Calculated properties

At the DFT-r2SCAN level, molybdenum (#229) (tensile loading in the [110] direction, uniaxial stress state) (remark: past the first instability in r2SCAN) shows a shortest Mo-Mo distance (among the unstrained crystal's neighbours, at the highest stress) of 2.57 Å and a longest Mo-Mo distance (among the unstrained crystal's neighbours, at the highest stress) of 3.57 Å.